the reaction Ru(dmpd)* + O* → Ru(CH3C(CH)CHC(CH2)CH3)* + OH* on Ru(0001), dmpd: 2,4-dimethylpentadienyl
functional: optB88-vdW//rev-vdW-DF2
remark: this method puts whole depositions too far uphill
surface reaction energy ΔE, each adsorbate in its own cell: 0.40 eV

Mo(110) (clean surface), reaction MoCp2H2 → MoH(C5H5)2* + H* (MoCp2H2 = bis(cyclopentadienyl)dihydridomolybdenum) at a full inhibitor layer of aniline (bound by aniline → C6H6N* + ½ H2; 2.6 per nm²), 1.54 nm² supercell
functional: r2SCAN+rVV10
remark: not checked against measurements; a spectator ligand has slipped on or left its metal; the inhibitors move aside, over an unknown barrier
final-state energy with products adsorbed, relative to reactants at infinite separation: 2.05 eV

a-SiO<sub>2</sub> with an OH site density of 4.1 sites/nm², reaction [C4H9O3P]H* + Mo(NtBu)2(NMe2)2 → [C4H9O3P]Mo(NtBu)2(NMe2)* + HNMe2 (Mo(NtBu)2(NMe2)2 = bis(tert-butylimido)bis(dimethylamido)molybdenum) at a full inhibitor layer of butylphosphonic acid (bound by BuPO3H2 + OH* → PC4H10O3* + H2O; 3.4 per nm²), 1.45 nm² supercell
functional: ωB97M-V//r2SCAN+rVV10
remark: not checked against measurements; one patch of a glass that a learned potential made; the slab has a lower form
final-state energy with products adsorbed, relative to reactants at infinite separation: -1.23 eV
ΔE, separated reactants → separated products: -0.78 eV